Calculations on gaseous Te(iPr)2 (name: diisopropyltellurium) with ωB97M-V//ωB97X-D3(BJ) (remark: the ion is at best metastable) yield a Te 5p share of the extra electron's orbital in the fragmented anion of 93 % and a root-mean-square radius of the extra electron's orbital in the fragmented anion of 1.9 Å.